Computed values

[rev-vdW-DF2] α-cristobalite SiO2(101) surface with 4.9 single silanol groups per nm², band of the antisymmetric C-H stretch of CH3 bonded to N (the lower in wavenumber of 2 such; 4 modes per cell) at the reacting site after the step O-SiMe3* + SiH(NMe2)3 → O-SiH(NMe2)2* + SiMe3(NMe2) (earlier: SiMe3(NMe2) binds at O-H and loses NMe2 as HNMe2), 1.6 nm² cell (remark: not checked against measurements; the product may have lower forms): out-of-plane IR intensity per cell = 54 km/mol